Calculated properties

decomposition of surface-bound H2 to 2 surface-bound hydrogen atoms on Rh(111) already carrying 6.0 I per nm², 1.01 nm² surface supercell
functional: harmonic transition-state theory on optB88-vdW//rev-vdW-DF2
remark: the same calculation in rev-vdW-DF2 missed its lab check on clean surfaces' barriers
log10 k_fwd (s⁻¹) at 200 °C: 12.6
log10 k_fwd (s⁻¹) at 300 °C: 12.6
log10 k_fwd (s⁻¹) at 400 °C: 12.6
log10(k_rev/s⁻¹) at 300 °C, per site at unit coverages: 11.1
log10 γ (reaction probability per gas-phase collision with the surface, no blocking by the layer, 300 °C): -0.2

MoOI4* → MoI4* + O* on the Mo/Si-terminated (110) surface of tetragonal MoSi2
functional: harmonic transition-state theory on RPBE//rev-vdW-DF2
log10 k_fwd (s⁻¹) at 200 °C: 4.6
log10 k_fwd (s⁻¹) at 300 °C: 5.9
log10 k_fwd (s⁻¹) at 400 °C: 6.9
log10(k_rev/s⁻¹) at 300 °C, per site at unit coverages: 0.6
log10 of the reaction probability per gas-surface collision at 300 °C: 0.0

the reaction CHCHCHCCH* → CHCHCH* + CHC* on Si-terminated TaSi2(10-12)
functional: harmonic transition-state theory on rev-vdW-DF2
remark: this method missed its lab check on barriers
log10 k_fwd (s⁻¹) at 200 °C: 0.2
log10 k_fwd (s⁻¹) at 300 °C: 2.5
log10 k_fwd (s⁻¹) at 400 °C: 4.1
log10(k_rev/s⁻¹) at 300 °C, per site at unit coverages: -4.1

Mo(NH)(CO)_ads → Mo(CO)_ads + NH_ads on Mo2N(001) (β phase, Mo/N surface termination)
functional: harmonic transition-state theory on r2SCAN+rVV10//rev-vdW-DF2
remark: the same calculation in rev-vdW-DF2 missed its lab check on barriers
log10 k_fwd (s⁻¹) at 200 °C: 2.7
log10 k_fwd (s⁻¹) at 300 °C: 4.7
log10 k_fwd (s⁻¹) at 400 °C: 6.0
log10(k_rev/s⁻¹) at 300 °C, per site at unit coverages: 9.7

the reaction CHCHC(CCH)CHC* → CHCC(CH)CHC* + CH* on Ru(10-15)
functional: harmonic transition-state theory on rev-vdW-DF2
remark: this method missed its lab check on barriers
log10 k_fwd (s⁻¹) at 200 °C: 2.0
log10 k_fwd (s⁻¹) at 300 °C: 4.0
log10 k_fwd (s⁻¹) at 400 °C: 5.4
log10(k_rev/s⁻¹) at 300 °C, per site at unit coverages: 2.3

Al(acac)(CH3)* → Al(CH3)* + acac* on the Al/Rh-terminated RhAl(110) surface, acac: acetylacetonate
functional: harmonic transition-state theory on RPBE//rev-vdW-DF2
log10 k_fwd (s⁻¹) at 200 °C: 7.2
log10 k_fwd (s⁻¹) at 300 °C: 8.8
log10 k_fwd (s⁻¹) at 400 °C: 9.9
log10(k_rev/s⁻¹) at 300 °C, per site at unit coverages: 12.3

SiF3CH3* → CH3* + SiF3* over the Si-terminated (011) facet of RhSi (MnP-type structure, b < a < c)
functional: harmonic transition-state theory on optB88-vdW//rev-vdW-DF2
remark: the same calculation in rev-vdW-DF2 missed its lab check on barriers
log10 k_fwd (s⁻¹) at 200 °C: -5.4
log10 k_fwd (s⁻¹) at 300 °C: -2.4
log10 k_fwd (s⁻¹) at 400 °C: -0.3
log10(k_rev/s⁻¹) at 300 °C, per site at unit coverages: -8.6
log10 of the reaction probability per gas-surface collision at 300 °C: -14.5

elementary step cyclo[C(CH2CH3)(SiH3)CHCHCHCH]* → C5H4Et* + SiH3* on δ-Ni2Si(100) (Ni termination, cell axes b < a < c)
functional: harmonic transition-state theory on r2SCAN+rVV10//rev-vdW-DF2
remark: the same calculation in rev-vdW-DF2 missed its lab check on barriers; it probably has a faster way to split
log10 k_fwd (s⁻¹) at 200 °C: 1.6
log10 k_fwd (s⁻¹) at 300 °C: 3.9
log10 k_fwd (s⁻¹) at 400 °C: 5.4
log10(k_rev/s⁻¹) at 300 °C, per site at unit coverages: -3.9
log10 of the reaction probability per gas-surface collision at 300 °C: 0.0

bond cleavage in CH3I* yielding CH3* + I* on ε-TaN(10-11) terminated by N atoms
functional: harmonic transition-state theory on RPBE//rev-vdW-DF2
log10 k_fwd (s⁻¹) at 200 °C: 6.6
log10 k_fwd (s⁻¹) at 300 °C: 7.7
log10 k_fwd (s⁻¹) at 400 °C: 8.4
log10(k_rev/s⁻¹) at 300 °C, per site at unit coverages: -10.7
log10 of the reaction probability per gas-surface collision at 300 °C: -1.3

reaction Si2H6* → 2 SiH3* on Sc/Si-terminated ScSi(010) (axes c < a < b)
functional: harmonic transition-state theory on RPBE//rev-vdW-DF2
remark: the barrier may be too low, as DFT didn't follow the whole path; an earlier saddle may be higher; the saddle is mainly another motion than the bond's breaking
log10 k_fwd (s⁻¹) at 200 °C: 8.8
log10 k_fwd (s⁻¹) at 300 °C: 9.7
log10 k_fwd (s⁻¹) at 400 °C: 10.2
log10(k_rev/s⁻¹) at 300 °C, per site at unit coverages: 4.8
log10 of the reaction probability per gas-surface collision at 300 °C: -0.1

bond-breaking step that turns adsorbed AlFI into adsorbed AlI plus fluorine adatom on Al/Ni-terminated NiAl(110)
functional: harmonic transition-state theory on optB88-vdW//rev-vdW-DF2
remark: the same calculation in rev-vdW-DF2 missed its lab check on barriers
log10 k_fwd (s⁻¹) at 200 °C: 5.3
log10 k_fwd (s⁻¹) at 300 °C: 6.6
log10 k_fwd (s⁻¹) at 400 °C: 7.6
log10(k_rev/s⁻¹) at 300 °C, per site at unit coverages: 12.4

dissociation of adsorbed SiF2I2 into SiFI2* and F* on Si-terminated C54 TiSi2(111)
functional: harmonic transition-state theory on RPBE//rev-vdW-DF2
remark: a lower path, on which other bonds change too, may exist; only an estimate, as no saddle converged; the reactant is unbound in this method, so this means little
log10 k_fwd (s⁻¹) at 200 °C: 1.7
log10 k_fwd (s⁻¹) at 300 °C: 3.7
log10 k_fwd (s⁻¹) at 400 °C: 5.1

reaction SiH2OC(CH3)(CHC(CH3)(O))* → acac* + SiH2* on Ni/Si-terminated NiSi(010) (axes b < a < c), acac: acetylacetonate
functional: harmonic transition-state theory on optB88-vdW//rev-vdW-DF2
remark: the same calculation in rev-vdW-DF2 missed its lab check on barriers
log10 k_fwd (s⁻¹) at 200 °C: 11.7
log10 k_fwd (s⁻¹) at 300 °C: 12.0
log10 k_fwd (s⁻¹) at 400 °C: 12.1
log10(k_rev/s⁻¹) at 300 °C, per site at unit coverages: 7.0

the reaction Ti(N(CH3)2)(NH2)(Cp)* → Ti(N(CH3)2)Cp(NH)* + H* on N/Ti-terminated TiN(100)
functional: harmonic transition-state theory on RPBE//rev-vdW-DF2
log10 k_fwd (s⁻¹) at 200 °C: 3.6
log10 k_fwd (s⁻¹) at 300 °C: 5.2
log10 k_fwd (s⁻¹) at 400 °C: 6.3
log10(k_rev/s⁻¹) at 300 °C, per site at unit coverages: 6.2

the reaction AlClF2* → AlClF* + F* on Al/Ir-terminated IrAl(110)
functional: harmonic transition-state theory on rev-vdW-DF2
remark: this method missed its lab check on barriers
log10 k_fwd (s⁻¹) at 200 °C: 5.4
log10 k_fwd (s⁻¹) at 300 °C: 6.8
log10 k_fwd (s⁻¹) at 400 °C: 7.7
log10(k_rev/s⁻¹) at 300 °C, per site at unit coverages: 11.6
log10 of the reaction probability per gas-surface collision at 300 °C: 0.0

the reaction SiH2F2* → SiHF2* + H* on Si-terminated NbSi2(10-12)
functional: harmonic transition-state theory on RPBE//rev-vdW-DF2
log10 k_fwd (s⁻¹) at 200 °C: 12.8
log10 k_fwd (s⁻¹) at 300 °C: 12.9
log10 k_fwd (s⁻¹) at 400 °C: 13.0
log10(k_rev/s⁻¹) at 300 °C, per site at unit coverages: 10.1
log10 of the reaction probability per gas-surface collision at 300 °C: -2.9

the reaction Ti(CH3)Br3* + H* → TiBr3* + CH4* on Al-terminated Al3Ti(110)
functional: harmonic transition-state theory on r2SCAN+rVV10//rev-vdW-DF2
remark: the same calculation in rev-vdW-DF2 missed its lab check on barriers
log₁₀(k1/s⁻¹), forward step, per site with θ = 1 for each adsorbed reactant, T = 200 °C: 3.0
log₁₀(k1/s⁻¹), forward step, per site with θ = 1 for each adsorbed reactant, T = 300 °C: 4.9
log₁₀(k1/s⁻¹), forward step, per site with θ = 1 for each adsorbed reactant, T = 400 °C: 6.2

F-transfer step from adsorbed SiHF3 to the Mo(110) surface, SiHF3* → SiHF2* + F*
functional: harmonic transition-state theory on rev-vdW-DF2
remark: this method missed its lab check on barriers; the path may rise further; it probably has a faster way to split; only an estimate, as no saddle converged
log10 k_fwd (s⁻¹) at 200 °C: 11.2
log10 k_fwd (s⁻¹) at 300 °C: 11.4
log10 k_fwd (s⁻¹) at 400 °C: 11.6
log10(k_rev/s⁻¹) at 300 °C, per site at unit coverages: 1.2
log10 of the reaction probability per gas-surface collision at 300 °C: -2.1

cyclo[CCCHCHCHCH]* → CCHCHCHCHC* on Ir(111)
functional: harmonic transition-state theory on optB88-vdW//rev-vdW-DF2
remark: the same calculation in rev-vdW-DF2 missed its lab check on barriers
log10 k_fwd (s⁻¹) at 200 °C: 2.5
log10 k_fwd (s⁻¹) at 300 °C: 4.4
log10 k_fwd (s⁻¹) at 400 °C: 5.7
log10(k_rev/s⁻¹) at 300 °C: 2.1

step in which adsorbed H2O and adsorbed Br react to give adsorbed HBr and adsorbed OH on W(110)
functional: harmonic transition-state theory on r2SCAN+rVV10//rev-vdW-DF2
remark: the same calculation in rev-vdW-DF2 missed its lab check on barriers
log₁₀(k1/s⁻¹), forward step, per site with θ = 1 for each adsorbed reactant, T = 200 °C: -1.1
log₁₀(k1/s⁻¹), forward step, per site with θ = 1 for each adsorbed reactant, T = 300 °C: 1.3
log₁₀(k1/s⁻¹), forward step, per site with θ = 1 for each adsorbed reactant, T = 400 °C: 3.0
log10(k_rev/s⁻¹) at 300 °C, per site at unit coverages: 11.4

the reaction CH3CH2CH* → CH3CH2C* + H* on Al/Sc-terminated Al3Sc(111)
functional: harmonic transition-state theory on rev-vdW-DF2
remark: this method missed its lab check on barriers
log10 k_fwd (s⁻¹) at 200 °C: 1.3
log10 k_fwd (s⁻¹) at 300 °C: 3.5
log10 k_fwd (s⁻¹) at 400 °C: 5.0
log10(k_rev/s⁻¹) at 300 °C, per site at unit coverages: 7.2

decomposition AlH2Br* → AlH2* + Br* over Al-terminated γ-TiAl(110)
functional: harmonic transition-state theory on rev-vdW-DF2
remark: this method missed its lab check on barriers; a bond is so stretched that an adsorbate may be little more than its pieces
log10 k_fwd (s⁻¹) at 200 °C: 7.8
log10 k_fwd (s⁻¹) at 300 °C: 8.7
log10 k_fwd (s⁻¹) at 400 °C: 9.3

fragmentation of adsorbed SiHCH3 into CH3 and SiH adspecies on Si-terminated CoSi2(111)
functional: harmonic transition-state theory on RPBE//rev-vdW-DF2
log10 k_fwd (s⁻¹) at 200 °C: -2.6
log10 k_fwd (s⁻¹) at 300 °C: 0.0
log10 k_fwd (s⁻¹) at 400 °C: 1.9
log10(k_rev/s⁻¹) at 300 °C, per site at unit coverages: 0.7

the reaction Mo(OH)* → MoO* + H* on Si-terminated Mo3Si(110)
functional: harmonic transition-state theory on rev-vdW-DF2
remark: this method missed its lab check on barriers; the barrier may be too low, as DFT didn't follow the whole path
log10 k_fwd (s⁻¹) at 200 °C: -1.1
log10 k_fwd (s⁻¹) at 300 °C: 1.2
log10 k_fwd (s⁻¹) at 400 °C: 2.9
log10(k_rev/s⁻¹) at 300 °C, per site at unit coverages: 2.0